Task: estimate the r²SCAN result for an O atom (bonded to 1 In and 2 Zn; to 2 In and 2 Zn without the defect; 3.48 Å from the defect) at an O vacancy (charge 0; the missing O was bonded to 2 In and 1 Zn; nearest metals In at 1.8 Å, Zn at 2.2 Å, In at 2.5 Å, Ga at 3.3 Å and In at 3.6 Å) in amorphous InGaZnO4 of low density (4.75 g/cm³) (remark: such values missed their lab check; a learned potential made the glass; includes a lasting rearrangement of the glass).
Answer: ¹⁷O quadrupole coupling constant (C_Q) 5.03 MHz and EFG asymmetry parameter η 0.21